| Formula | Case | Theory | Remark | Result |
|---|---|---|---|---|
| (101) surface of α-cristobalite SiO2 with a single-silanol density of 4.9 nm⁻² | surface O atom (bonded to Si, and to Mo of the adsorbate; 0.3 Å below the adsorbate-free surface's top heavy atom) beside the adsorbed product of the step O-SiMe3* + MoO2Cl2 → O-MoO2Cl* + SiMe3Cl (earlier: SiMe3(NMe2) binds at O-H and loses NMe2 as HNMe2), coverage 0.61 per nm² | r2SCAN ΔSCF on r2SCAN+rVV10 geometries | its lab check passed, but had no case like this; the product may have lower forms | core-level O 1s binding energy (from the vacuum level of the adsorbate-free surface, calibrated to one measured line) 537.80 eV; core-level O 1s binding-energy shift (relative to the substrate's own line) -0.17 eV; initial-state part of the O 1s shift (relative to the substrate's own line) 0.63 eV; final-state (screening) part of the O 1s shift (relative to the substrate's own line) -0.80 eV |
| fluorinated (-111) facet of m-HfO2 (θ_F = 18.3 nm⁻²) | O atom (bonded to H and C; donating an H bond to F) of intact adsorbed acetylacetone (enol), coverage 0.76 per nm² | r2SCAN ΔSCF on r2SCAN+rVV10 geometries | its lab check passed, but had no case like this; the surface is metastable, as it has a lower form; a bond of the surface opens | core-level O 1s binding energy (from the vacuum level of the adsorbate-free surface, calibrated to one measured line) 540.91 eV; core-level O 1s binding-energy shift (relative to the substrate's own line) 3.08 eV; initial-state part of the O 1s shift (relative to the substrate's own line) 1.78 eV; final-state (screening) part of the O 1s shift (relative to the substrate's own line) 1.30 eV |
| amorphous Al2O3 with 7.2 OH per nm² | surface O atom (bonded to 3 Al, and to Hf of the adsorbate; 1.7 Å below the adsorbate-free surface's top heavy atom) beside intact adsorbed HfI4, coverage 0.90 per nm² | PBEsol ΔSCF on r2SCAN+rVV10 geometries | its lab check passed, but had no case like this; one small patch, and a learned potential made the glass; the surface is metastable, as it has a lower form; a bond of the surface opens | core-level O 1s binding energy (from the vacuum level of the adsorbate-free surface, calibrated to one measured line) 535.96 eV; core-level O 1s binding-energy shift (relative to the substrate's own line) -0.08 eV |
| clean a-InGaZnO4 slab | surface O atom (bonded to 2 Zn, and to Si of the adsorbate; 0.1 Å above the adsorbate-free surface's top heavy atom) beside reacted SiH2I2 (split into H2ISi (on O) and I (on Zn)), coverage 0.86 per nm² | HSE06 ΔSCF on r2SCAN+rVV10 geometries | its lab check passed, but had no case like this; one small patch, and a learned potential made the glass; other products may be lower | core-level O 1s binding energy (from the vacuum level of the adsorbate-free surface, calibrated to one measured line) 537.15 eV; core-level O 1s binding-energy shift (relative to the substrate's own line) 1.10 eV |